MACE-MPA-0 (machine-learned potential) run on MgZn2In2O6 (R3m), -2% biaxial strain in the (11-20) plane finished: atomic volume = 13 Å³ per atom